compound; space group; functional; mixing enthalpy with respect to I-42m Hg4STe3 and I-42m Hg4SeTe3 [meV/atom]
Hg8SeSTe6; Amm2; GGA-PBEsol; 0.646